{"formula": "β-silicon nitride", "case": "silicon-germanium pair (Si_N–Ge_Si)", "xc": "r²SCAN", "remark": "Ge_Si–Si_N can rearrange into a lower defect", "binding energy E_b for Ge_Si (q = 0) + Si_N (q = +2) ⇌ (Ge_Si–Si_N) (q = +2) (energy released on pairing) [eV]": 2.02, "binding energy E_b for Ge_Si (q = 0) + Si_N (q = -1) ⇌ (Ge_Si–Si_N) (q = -1) (energy released on pairing) [eV]": 2.57}
{"formula": "hexagonal La2O3", "sg": "P-3m1", "case": "F on O's site next to interstitial O", "xc": "HSE", "remark": "the host may rearrange around F_O–O_i(-3)", "binding energy E_b for E_F at the CBM (energy released on pairing) [eV]": 1.07}
{"formula": "zinc-blende GaSb", "sg": "F-43m", "case": "Be on Ga's site next to interstitial H", "xc": "HSE", "binding energy E_b for E_F at the VBM (energy released on pairing) [eV]": 0.51, "binding energy E_b for E_F at midgap (energy released on pairing) [eV]": 0.51, "binding energy E_b for neutral defects (energy released on pairing) [eV]": 1.26}
{"formula": "HfZrO4 (HZO)", "sg": "Pc", "case": "vacancy-yttrium pair (v_O–Y_Hf), chemically ordered alloy", "xc": "HSE", "binding energy E_b for Y_Hf (q = -1) + v_O (q = +2) ⇌ (Y_Hf–v_O) (q = +1) (energy released on pairing) [eV]": 0.66, "binding energy E_b for Y_Hf (q = -1) + v_O (q = +1) ⇌ (Y_Hf–v_O) (q = 0) (energy released on pairing) [eV]": 0.52, "binding energy E_b for Y_Hf (q = -1) + v_O (q = 0) ⇌ (Y_Hf–v_O) (q = -1) (energy released on pairing) [eV]": 0.06, "binding energy E_b for Y_Hf (q = -1) + v_O (q = -2) ⇌ (Y_Hf–v_O) (q = -3) (energy released on pairing) [eV]": -0.16}
{"formula": "GaAs (gallium arsenide)", "case": "vacancy-magnesium pair (v_Ga–Mg_Ga)", "xc": "HSE", "remark": "Mg_Ga–v_Ga can rearrange into a lower defect; v_Ga can rearrange into a lower defect", "binding energy E_b for E_F at midgap (energy released on pairing) [eV]": -0.09, "binding energy E_b for E_F at the CBM (energy released on pairing) [eV]": -0.78}
{"formula": "cubic indium oxide", "case": "hydrogen-gallium pair (H_i–Ga_In)", "xc": "HSE", "binding energy E_b for Fermi level at the host's own trapped hole's level (energy released on pairing) [eV]": 0.11, "binding energy E_b for E_F at midgap (energy released on pairing) [eV]": 0.24, "binding energy E_b for E_F at the CBM (energy released on pairing) [eV]": 0.24, "binding energy E_b for neutral defects (energy released on pairing) [eV]": 0.24}
{"formula": "zinc-blende SiGe", "case": "phosphorus-arsenic pair (P_Si–As_Si), chemically ordered alloy", "xc": "HSE", "remark": "As_Si–P_Si can rearrange into a lower defect; P_Si(+1) can rearrange into a lower defect", "binding energy E_b for E_F at the VBM (energy released on pairing) [eV]": -0.28, "binding energy E_b for E_F at midgap (energy released on pairing) [eV]": -0.28}
{"formula": "monoclinic zirconia", "case": "vacancy-silicon pair (v_O–Si_Zr)", "xc": "HSE", "remark": "some electrons of Si_Zr(-2) may be the host's own", "binding energy E_b for E_F at the CBM (energy released on pairing) [eV]": 0.53}
{"formula": "GaN (gallium nitride)", "case": "beryllium-arsenic pair (Be_i–As_N)", "xc": "HSE", "remark": "the host may rearrange around As_N–Be_i(0)", "binding energy E_b for E_F at the CBM (energy released on pairing) [eV]": 0.43, "binding energy E_b for neutral defects (energy released on pairing) [eV]": 0.43}
{"formula": "4H-silicon carbide", "sg": "P6_3mc", "case": "carbon-site vacancy neighboring vanadium incorporated on the silicon sublattice", "xc": "r²SCAN", "binding energy E_b for V_Si (q = 0) + v_C (q = +2) ⇌ (V_Si–v_C) (q = +2) (energy released on pairing) [eV]": 0.76, "binding energy E_b for V_Si (q = 0) + v_C (q = +1) ⇌ (V_Si–v_C) (q = +1) (energy released on pairing) [eV]": 1.98, "binding energy E_b for V_Si (q = 0) + v_C (q = 0) ⇌ (V_Si–v_C) (q = 0) (energy released on pairing) [eV]": 2.39, "binding energy E_b for V_Si (q = -1) + v_C (q = 0) ⇌ (V_Si–v_C) (q = -1) (energy released on pairing) [eV]": 2.90, "binding energy E_b for V_Si (q = -1) + v_C (q = -1) ⇌ (V_Si–v_C) (q = -2) (energy released on pairing) [eV]": 2.79}
{"formula": "CaF2 (calcium fluoride)", "sg": "Fm-3m", "case": "yttrium-lanthanum pair (Y_Ca–La_Ca)", "xc": "PBE0", "remark": "the host may rearrange around La_Ca–Y_Ca(-1); the host may rearrange around Y_Ca(-1)", "binding energy E_b for La_Ca (q = 0) + Y_Ca (q = -1) ⇌ (La_Ca–Y_Ca) (q = -1) (energy released on pairing) [eV]": 1.22}
{"formula": "HfO2 (hafnium oxide)", "sg": "Pca2_1", "case": "vacancy-zirconium pair (v_O–Zr_Hf)", "xc": "HSE", "binding energy E_b for Fermi level at the host's own trapped hole's level (energy released on pairing) [eV]": 0.01, "binding energy E_b for E_F at midgap (energy released on pairing) [eV]": 0.01, "binding energy E_b for E_F at the CBM (energy released on pairing) [eV]": -0.11, "binding energy E_b for neutral defects (energy released on pairing) [eV]": 0.09}
{"formula": "AlN (aluminum nitride)", "case": "hydrogen-hydrogen pair (H_i–H_i)", "xc": "HSE", "binding energy E_b for E_F at the VBM (energy released on pairing) [eV]": -0.28, "binding energy E_b for E_F at midgap (energy released on pairing) [eV]": 0.73, "binding energy E_b for E_F at the CBM (energy released on pairing) [eV]": -0.36, "binding energy E_b for neutral defects (energy released on pairing) [eV]": 3.28}
{"formula": "MgO", "sg": "Fm-3m", "case": "vacancy of Mg next to interstitial H", "xc": "HSE", "binding energy E_b for v_Mg (q = 0) + H_i (q = +1) ⇌ (v_Mg–H_i) (q = +1) (energy released on pairing) [eV]": 1.91, "binding energy E_b for v_Mg (q = -1) + H_i (q = +1) ⇌ (v_Mg–H_i) (q = 0) (energy released on pairing) [eV]": 2.43, "binding energy E_b for v_Mg (q = -2) + H_i (q = +1) ⇌ (v_Mg–H_i) (q = -1) (energy released on pairing) [eV]": 2.77, "binding energy E_b for v_Mg (q = -2) + H_i (q = -1) ⇌ (v_Mg–H_i) (q = -3) (energy released on pairing) [eV]": -0.55}
{"formula": "cubic Y2O3", "sg": "Ia-3", "case": "Al on Y's site next to Al on Y's site", "xc": "PBE0", "binding energy E_b for Al_Y (q = 0) + Al_Y (q = +1) ⇌ (Al_Y–Al_Y) (q = +1) (energy released on pairing) [eV]": 0.76, "binding energy E_b for Al_Y (q = 0) + Al_Y (q = 0) ⇌ (Al_Y–Al_Y) (q = 0) (energy released on pairing) [eV]": 0.41, "binding energy E_b for Al_Y (q = -1) + Al_Y (q = 0) ⇌ (Al_Y–Al_Y) (q = -1) (energy released on pairing) [eV]": 0.53}
{"formula": "alpha-quartz SiO2", "sg": "P3221", "case": "N on O's site next to P on Si's site", "xc": "PBE0", "binding energy E_b for N_O (q = 0) + P_Si (q = +1) ⇌ (N_O–P_Si) (q = +1) (energy released on pairing) [eV]": 0.32, "binding energy E_b for N_O (q = -1) + P_Si (q = +1) ⇌ (N_O–P_Si) (q = 0) (energy released on pairing) [eV]": 2.42}
{"formula": "h-boron nitride", "case": "nitrogen-aluminum pair (N_B–Al_B)", "xc": "r²SCAN", "remark": "N_B(+2) may not be converged", "binding energy E_b for Al_B (q = 0) + N_B (q = +2) ⇌ (Al_B–N_B) (q = +2) (energy released on pairing) [eV]": 0.90}
{"formula": "cubic diamond (carbon)", "case": "tin-tin pair (Sn_C–Sn_C)", "xc": "HSE", "remark": "Sn_C–Sn_C(-2) may not be converged", "binding energy E_b for E_F at the CBM (energy released on pairing) [eV]": -3.04}
{"formula": "Si (silicon)", "case": "tin-bismuth pair (Sn_Si–Bi_Si)", "xc": "HSE", "binding energy E_b for Bi_Si (q = +1) + Sn_Si (q = 0) ⇌ (Bi_Si–Sn_Si) (q = +1) (energy released on pairing) [eV]": 0.00}
{"formula": "monoclinic gallium oxide", "case": "lithium-lithium pair (Li_Ga–Li_Ga)", "xc": "PBE0", "binding energy E_b for Li_Ga (q = 0) + Li_Ga (q = 0) ⇌ (Li_Ga–Li_Ga) (q = 0) (energy released on pairing) [eV]": 1.98, "binding energy E_b for Li_Ga (q = -1) + Li_Ga (q = 0) ⇌ (Li_Ga–Li_Ga) (q = -1) (energy released on pairing) [eV]": 1.25, "binding energy E_b for Li_Ga (q = -2) + Li_Ga (q = -1) ⇌ (Li_Ga–Li_Ga) (q = -3) (energy released on pairing) [eV]": -0.13}
{"formula": "hafnon (hafnium silicate)", "case": "hydrogen-nitrogen pair (H_i–N_O)", "xc": "HSE", "binding energy E_b for N_O (q = +1) + H_i (q = +1) ⇌ (N_O–H_i) (q = +2) (energy released on pairing) [eV]": 0.45, "binding energy E_b for N_O (q = -1) + H_i (q = +1) ⇌ (N_O–H_i) (q = 0) (energy released on pairing) [eV]": 2.10}
{"formula": "Si2N2O", "sg": "Cmc21", "case": "O on N's site next to interstitial H", "xc": "HSE", "binding energy E_b for O_N (q = +1) + H_i (q = -1) ⇌ (O_N–H_i) (q = 0) (energy released on pairing) [eV]": 2.75}
{"formula": "InGaZnO4", "sg": "P2/m", "case": "Al on Zn's site next to a vacancy of O, an ordered alloy", "xc": "HSE", "binding energy E_b for E_F at the VBM (energy released on pairing) [eV]": -0.85, "binding energy E_b for E_F at midgap (energy released on pairing) [eV]": -0.85, "binding energy E_b for E_F at the CBM (energy released on pairing) [eV]": -0.42, "binding energy E_b for neutral defects (energy released on pairing) [eV]": -0.42}
{"formula": "alpha-alumina", "case": "nitrogen-nitrogen pair (N_O–N_O)", "xc": "r²SCAN", "remark": "N_O–N_O(+4) may not be converged; the host may rearrange around N_O–N_O(+4)", "binding energy E_b for N_O (q = +2) + N_O (q = +2) ⇌ (N_O–N_O) (q = +4) (energy released on pairing) [eV]": 2.30}